1. In3Ga3SbAs5 (space group Pmm2, orthorhombic): mTASK CBM effective mass 0.04 m0
2. ordered In0.25Ga0.75P0.5As0.5 (space group Amm2, orthorhombic): sX-LDA theoretical energy band gap 0.98 eV